Simulation summary

## bare amorphous Al2O3 surface, ligand transfer O* + SF4 → O-SF3* + F*, which hands F to a top Al atom (originally bonded to 3 O), 1.11 nm² cell
HSE06-D3(BJ)//r²SCAN+rVV10 results
remark: not checked against measurements; one patch of a glass that a learned potential made
reaction energy from the separated reactants to the product: -2.23 eV